Calculated properties

Task: estimate the PBE result for Ba2HfReO6 (space group P4/mmm).
Answer: mass density 8.662 g/cc, avg. NN distance rNN 2.227 Å, lattice parameter a 4.107 Å, cell parameter along the c axis 8.358 Å and Re-site bond length averaged over the 6 nearest neighbours 2.059 Å